DFT results

Compound; Symmetry; Case; experiment; Theory; Result
CuRhO2; C2/m; -; -; PBEsol; "unit-cell edge length a 5.319 angstrom; unit cell dimension b 3.071 angstrom; c-axis length 5.921 angstrom; ρ_calc 7.142 g cm⁻³; ⟨d_NN⟩ 1.879 angstrom; average distance from Rh to its 6 nearest neighbors 2.034 angstrom"
rhombohedral PdSnF6; R-3m; -; -; MS0; V/N 13.1 Å³ per atom
tetragonal InAlSb2; P-4m2; +0.8% isotropic strain within the (001) plane; -; HSE06; lowest optical phonon frequency at Γ (imaginary shown as negative) 41.92 cm⁻¹
Rb2NaInBr4; P2/m; -; -; PBEsol; CBM effective mass 0.56 m₀
monoclinic MgNbVO2F8; Cm; +1.2% uniaxial deformation along [100]; -; LDA+U; V/N 13.4 Å³ per atom
tetragonal Mg3ZnTe4; I-42m; -; -; PET-MAD-S 1.6+D3(BJ) (machine-learned potential); E_form -0.93 eV atom⁻¹
orthorhombic Ge3Si3C2; Pmm2; at 1.5 GPa; -; HSE06; V/N 15.6 Å³ per atom
In4HgSeTe2; P2/m; -; -; PBEsol; average DOS within approximately ±0.2 eV of the Fermi level 0.401 states/eV per atom
cubic Ba2SrNa; F-43m; using the Ba2SrCa cell parameters; -; LAK; theoretical E_g 0.00 eV
orthorhombic AgHSe; Aem2; -; -; PBEsol+D3(BJ); V/N 17.8 Å³ per atom
MoSi2-type Ti2Pd; I4/mmm; -0.75% isotropic strain within the (110) plane; -; WC; theoretical E_g 0.00 eV
orthorhombic Ca2MgAsSb; Cmc2_1; at 6 GPa; -; r2SCAN; "maximum first-shell bond length around antimony 3.150 angstrom; ΔV/V_0 -11.00 %"
CaSnO2; Pmmn; -; -; PBEsol; hole effective mass (harmonic mean over directions) 0.734 m₀
cubic LaIr2; Fd-3m; -; band gap = 0 eV (a metal, no gap); HSE06; theoretical E_g 0.00 eV
monoclinic Sb4O4SeS; Pm; -; -; r2SCAN+D3(BJ); "hole effective mass (harmonic mean over directions) 0.809 m₀; highest phonon frequency at q = 0 for the cell used in the calculation 631.8 cm⁻¹"
orthorhombic V5Ga; Cmmm; -; -; r2SCAN; "ρ_calc 6.700 g cm⁻³; ⟨d_NN⟩ 2.525 angstrom; unit-cell edge length a 4.256 angstrom; unit cell dimension b 12.26 angstrom; c-axis length 3.083 angstrom; average Ga-site bond length (14 nearest neighbors) 2.784 angstrom"